DFT results

r2SCAN predicts that Sn incorporated on the Bi sublattice (Sn$_{Bi}$) in a sheet of Bi1 Si1 Te3 (1 out of 6) has a unit-cell edge length a of 7.310 Å, a thickness between the outermost atoms of 3.998 Å, an average nearest-neighbor distance at the 6-coordinate dopant site of 3.116 Å and a ΔA$_{atom}$/A$_{atom}$ of -0.696 %.
LDA predicts that a 2D sheet of Cl6 Cu2 Sn1 has an electron affinity of 5.50 eV.
HSE12 gives a 2D sheet of Cl2 Se2 Th1 [C2/m, monoclinic] (2-layer) a calculated minimum direct band gap of 2.796 eV and an orientationally averaged effective hole mass (harmonic average) of 4.550 m0.
r2SCAN gives the (10$\bar{1}$0) facet of B6 Sc1 V2 [P6/mmm, hexagonal] (18.1 Å slab) a mean nearest-neighbour distance of 1.922 Å, a vertical distance between the film's topmost and bottommost nuclei of 16.71 Å and a shortest nearest-neighbor distance of 1.699 Å.
LDA gives Ca1 Mg4 Rh1 [Pmma, orthorhombic] a density of electronic states g(E) within roughly 0.4 eV on either side of the Fermi level of 0.521 states/eV per atom.
PBEsol predicts that the (11$\bar{2}$0) facet of N3 Y1 Zr2 [P$\bar{3}$m1, trigonal] (9.8 Å slab) has a density of electronic states g(E) within roughly 0.2 eV on either side of the Fermi level of 0.426 states/eV per atom.
PBEsol gives the (0 1 0) facet of Co4 Ga1 Y4 [C2/m, monoclinic] (4.0 Å slab) a workfunction of 3.13 eV.
r2SCAN+SOC predicts that Zn3 Zr1 [P6$_{3}$/mmc, hexagonal] has a V/N of 16.0 A^3/atom.
vdW-DF-cx gives a 2D sheet of Bi1 Cu1 P2 Se6 [R$\bar{3}$, rhombohedral] (2-layer) a m$_{e}$* of 0.16 m0.
PET-OMat-S (machine-learned potential) gives Au1 Ru2 Ti3 [P4/mmm, tetragonal] (remark: without LO-TO splitting) a highest phonon wavenumber at q = 0 (without LO–TO splitting) of 308 cm^-1.
r2SCAN gives the neutral N interstitial (N$_{i}$) in Au9 Mg2 Mn1 [P4/mmm, tetragonal] (supercell of 24 atoms) a density of electronic states g(E) within roughly 0.4 eV on either side of the Fermi level of 0.297 states/eV per atom, a spin polarisation of the electronic states near the Fermi level of -10.27 %, a total magnetic moment per cell of 9.223 Bohr magnetons and a maximum local spin moment of 4.433 Bohr magnetons.
DD-r2SCANH gives Ag4 Ba2 Ca2 F4 S1 Te3 [I4mm, tetragonal] a calculated band gap E$_{g}$ of 2.39 eV.